DFT results

We ran PBEsol ΔSCF on r²SCAN+rVV10 geometries on a surface Ru atom (bonded to 6 Al and 4 Ru, and to Pt of the adsorbate; level with the adsorbate-free surface's top heavy atom) beside intact adsorbed Pt(MeCp)Me3 on clean (110)-oriented RuAl surface (coverage 1.00 × 10¹⁴ cm⁻²) (remark: its lab check passed, but had no case like this; partly dissociated, with a bond stretched by over 18%; at best metastable, as a reacted form is lower) and found that its core-level Ru 3d5/2 binding-energy shift (relative to the substrate's own line) is 0.10 eV. We ran PBEsol ΔSCF on r²SCAN+rVV10 geometries on a Ru atom (in C7H9Ru; bonded to 5 C, and to 4 Ir of the surface) of the adsorbed product of the step Ru(EtCp)2 → Ru(EtCp)* + EtCp* on bare (111)-oriented iridium surface (coverage 0.98 × 10¹⁴ cm⁻²) (remark: not checked against measurements; the product may have lower forms; less sure for a transition metal in a compound) and found that its core-level Ru 3d5/2 binding-energy shift (relative to Ru bonded to 10 C in gaseous Ru(EtCp)2, after adding the adsorbate-free surface's work function) is -0.13 eV. We ran RPBE ΔSCF on r²SCAN+rVV10 geometries on a Ru atom (bonded to 5 C, and to 2 Cu of the surface) of intact adsorbed tricarbonyl(1,3-cyclohexadiene)ruthenium on bare (111)-oriented copper surface (coverage 1.14 × 10¹⁴ cm⁻²) (remark: not checked against measurements; partly dissociated, with a bond stretched by over 18%; at best metastable, as a reacted form is lower; less sure for a transition metal in a compound) and found that its core-level Ru 3d5/2 binding-energy shift (relative to Ru bonded to 7 C in gaseous Ru(chd)(CO)3, after adding the adsorbate-free surface's work function) is -2.30 eV. We ran PBEsol ΔSCF on r²SCAN+rVV10 geometries on a Ru atom (bonded to 7 C, and to Co of the surface) of intact adsorbed tricarbonyl(1,3-cyclohexadiene)ruthenium on bare Co(0001) (coverage 1.19 per nm²) (remark: not checked against measurements; less sure for a transition metal in a compound) and found that its core-level Ru 3d5/2 binding-energy shift (relative to Ru bonded to 7 C in gaseous Ru(chd)(CO)3, after adding the adsorbate-free surface's work function) is -1.75 eV.